Task: estimate the r2SCAN+U+rVV10 result for MgNi3F8 (R-3m).
Answer: mean Mg on-site force constant 187 N/m, mean Ni on-site force constant 241 N/m and mean F on-site force constant 133 N/m